1. ordered In0.5Al0.5N (Cm), uniaxially strained by -2.25% along [010]: DFT-PBEsol total energy per atom referenced to zero strain 4.669 meV per atom, uniaxial stress σ (positive in tension) -5.136 GPa
2. NiRuSi4 (P4/mmm): PET-OMat-S (machine-learned potential) C44 57.48 GPa
3. PtHfSe4 (P2/m), external pressure of 8 GPa: optB88-vdW average volume per atom 20.9 Å³/atom
4. KLaO2 (P63/mmc), external pressure of 1 GPa: HSE06@PBE calculated band gap 2.57 eV
5. TaSbO5 (P1), P1 configuration, 33% heteroatomic pairs: DFT-PBEsol E_form -2.07 eV/atom
6. hexagonal diamond Si (P63/mmc): DFT (r2SCAN) calculated lowest direct band-gap energy E_dir 1.363 eV [observed: Si (Fd-3m): smallest direct gap 3.4 eV (300 K)]
7. half-Heusler BiNiY (F-43m): DFT-PBE Poisson's ratio (Hill) 0.249, longitudinal sound speed in the polycrystalline material 4.103 km/s, isotropic aggregate V_S 2.373 km/s, θ_D from elastic constants 275.6 K
8. MoSeTe (P-6m2), under +1.8% shear between [11-20] and [1-100]: optB88-vdW calculated band gap 0.36 eV
9. Ti2PbCaO6 (P4/mmm): DFT-PBEsol average volume per atom 11.7 Å³/atom
10. InAlO3 (P63/mmc), +0.5% uniaxial strain along [0001]: DFT-PBEsol total energy per atom referenced to zero strain 0.162 meV per atom, uniaxial stress σ (positive in tension) 1.162 GPa
11. ordered Sc0.8In0.2N (Immm): DFT (LDA) average volume per atom 11.2 Å³/atom
12. CSi2O6 (C222): DFT-PBE (remark: without LO-TO splitting) top zone-centre optical mode 1238 cm^-1
13. HfGeO4 (Cmmm), cell parameters taken from HfSiO4: DFT (LDA) hole effective mass m_h* harmonically averaged over directions 1.537 mₑ
14. SiSn (P63mc): PET-OMat-S (machine-learned potential) total energy with respect to the P3m1 structure -12.53 meV per atom
15. BaSrTi2O6 (P4/mmm), P4/mmm order with 67% unlike pairs: PET-OMat-S (machine-learned potential) average volume per atom 12.7 Å³/atom
16. In6Ag4Rb (P-6m2), external pressure of 8 GPa: DFT (LDA) electronic density of states near the Fermi level (within about 0.4 eV) 0.302 states/eV per atom
17. SrBeTiPb2 (P4/nmm), +0.75% biaxial strain in the (001) plane: PET-OMat-S (machine-learned potential) total energy per atom referenced to zero strain 0.775 meV per atom, avg. in-plane stress (+ = tension) 0.643 GPa
18. Hf3ZrO8 (Cmmm), at 5 GPa: PBE0@PBE calculated band gap 6.18 eV
19. Hg6Si2O7 (C2/m), uniaxially strained by -1% along [010]: DFT-PBEsol average electron effective mass 0.43 mₑ
20. SnPdAg2 (P3m1): PET-OMat-S (machine-learned potential) (remark: without LO-TO splitting) top zone-centre optical mode 185 cm^-1
21. FeLiP (P4/nmm), +3% strain along [001], no Poisson relaxation: LDA (VWN) electronic density of states near the Fermi level (within about 0.2 eV) 0.508 states/eV per atom
22. ordered W0.5Mo0.5N (P3m1): PET-OMat-S (machine-learned potential) average volume per atom 10.2 Å³/atom
23. ordered Ba0.5Sr0.5TaO3 (Amm2): DFT (r2SCAN) electronic density of states near the Fermi level (within about 0.2 eV) 0.235 states/eV per atom
24. SnSi11 (Cm), external pressure of 2 GPa: DFT (r2SCAN) length of lattice vector a 10.75 angstrom, b lattice parameter 3.862 angstrom, c-axis lattice parameter 12.95 angstrom, ρ_calc 2.643 g cm⁻³, avg. NN distance r_NN 2.339 angstrom, smallest first-neighbour distance of tin 2.505 angstrom